crystal  space group  case  theory  surface energy [J/m2]
(111) Ba$_{3}$Ta$_{5}$N$_{10}$ surface  #8  -  DFT (PBE)  0.90
(110) Nb$_{4}$BeAs surface  #124  -  r2SCAN meta-GGA  2.40
(010) KYb$_{3}$Si$_{5}$ surface  #63  -  r2SCAN+rVV10  0.14
(001) Th$_{3}$N$_{3}$Te$_{2}$ surface  #139  -  r2SCAN+rVV10  0.77
(2$\bar{1}$$\bar{1}$2) PbMg$_{2}$I$_{6}$ surface  #162  -  r2SCAN+rVV10  0.20
(311) CaLaNi$_{4}$ surface  #216  no spin  r2SCAN+rVV10  1.45
(100) TaOF$_{3}$ surface  #63  -  r2SCAN+rVV10  0.23
(110) CaAu surface  #62  -  DFT (PBE)  0.68
(100) FeBe$_{3}$ surface  #221  -  DFT (PBE)  2.52
(103) NiBi$_{3}$ surface  #62  no spin  r2SCAN+rVV10  0.36
(0001) Pd$_{2}$HfAl surface  #194  -  r2SCAN meta-GGA  1.80
W3B  Cmcm  (111) surface  r2SCAN meta-GGA  3.13
tetragonal BaNi2As2  I4/mmm  (103) surface, no spin  DFT (PBE)  0.50
WPt2  P63/mmc  (0001) surface  r2SCAN meta-GGA  1.46
MoN2  P63/mmc  (10-13) surface  r2SCAN meta-GGA  2.66
LiIr3  Imm2  (011) surface  DFT (PBE)  2.08